Calculated properties

formula, symmetry, method, remark, energy of mixing from Sc3WHf3N8 and Y3WHf3N8 in the R-3m structure [meV/atom]
YSc2WHf3N8, C2/m, vdW-DF-C09, doubtful: it includes the strain energy of another functional's geometry, 17.82